Computed values

- F/SiO2(101) (α-cristobalite, F coverage 4.9 nm⁻²), recoil ejection of SiF from the surface, kick 25° from the outward normal at a random open azimuth to the group SiF as a whole, which has 3 Si-O bonds to the surface and whose Si lies 1.45 Å below the highest atom, 1.63 nm² cell at 0 K: r2SCAN mean length of its Si-O bonds to the surface (before the kick) 1.61 Å, Si-F bond length within the group (before the kick) 1.57 Å, total Bader charge of the group (before the kick) 2.41 e, Bader charge of the kicked Si (before the kick) 3.24 e, mean Bader charge of the O bonded to it (before the kick) -1.62 e